Simulation summary

We ran RPBE//r2SCAN+rVV10 on a neutral Ge atom on Ga's site in clean GaAs (111)A substrate with the (2×2) surface structure (surface supercell of 1.66 nm²) (remark: r2SCAN+rVV10 missed its lab check) and found that its energy change on moving the solute from the fifth atomic layer to the top atomic layer (negative if favourable) is -0.43 eV and its segregation energy, E(atomic layer 3) − E(atomic layer 5) is -0.12 eV. When a neutral Al atom on In's site in clean InP (111)A substrate with the (2×2) surface structure (surface supercell of 1.80 nm²) is calculated with r2SCAN+rVV10 (remark: this method missed its lab check), the energy change on moving the solute from the fifth atomic layer to the top atomic layer (negative if favourable) is 0.34 eV and the segregation energy, E(atomic layer 3) − E(atomic layer 5) is -0.02 eV.